DFT results

Formula & System & Theory & Remark & Intensity-weighted band centre (harmonic) [cm-1] \\
\hline
hydroxylated (101) face of α-cristobalite SiO$_2$ with 4.9 OH nm⁻² present as single silanols & band of the Si-O stretch of OH bonded to Si (mixed with the bend of OH bonded to Si; motion of the slab's own bonds; the higher in wavenumber of 2 such; 6 modes per cell) at the reacting site before the step O-HfCl3* + Me2NNH2 → O-HfCl2(NHNMe2)* + HCl (earlier: HfCl4 binds at O-H and loses Cl as HCl), supercell cross-section 1.6 nm² & rev-vdW-DF2 & such values missed their lab check in r2SCAN+rVV10 & 918 \\